Calculated properties

| compound | space group | functional | result |
|---|---|---|---|
| CaMn7O12 | Im-3 | r2SCAN+U | net magnetic moment μ 1.35 μ_B/atom |
| Sr2ScVO6 | I4/m | r2SCAN | ρ 5.00 g/cm^3; energy above the convex hull of competing phases 63 meV/atom; crystal binding energy relative to isolated atoms 6.18 eV atom⁻¹ |